r2SCAN+rVV10 run on Ca-doped rocksalt Zn0.67Mg0.33O with 4.17% of the cation sites substituted, fully relaxed Zn30Mg16Ca2O48 supercell, one special quasi-random structure finished: mean Bader charge on Zn atoms = 1.32 e, mean Bader charge on Mg atoms = 1.75 e, mean Bader charge on Ca atoms = 1.50 e, mean Bader charge on O atoms = -1.47 e
r2SCAN+rVV10 run on layered hexagonal (held flat) ZnO with Sc on 8.33% of the cation sites and compensating vacancies on 4.17% of the cation sites, stress-free, one quasi-random Zn42Sc4O48 cell finished: mean Bader charge on Zn atoms = 1.31 e, mean Bader charge on Sc atoms = 2.04 e, mean Bader charge on O atoms = -1.32 e
r2SCAN+rVV10 run on wurtzite ZnO with Ca on 25% of the cation sites, (0001) film at +3% biaxial strain, one quasi-random Zn36Ca12O48 cell finished: mean Bader charge on Zn atoms = 1.27 e, mean Bader charge on Ca atoms = 1.54 e, mean Bader charge on O atoms = -1.34 e